Calculated properties

DFT-r2SCAN run on ordered Ba₁.₅Sr₀.₅CaWO₆ (space group P1) finished: nearest neighbours (W–O) = 1.92 Å, nearest neighbours (Ca–O) = 2.28 Å, nearest neighbours (Sr–O) = 2.58 Å, nearest neighbours (Ba–O) = 2.68 Å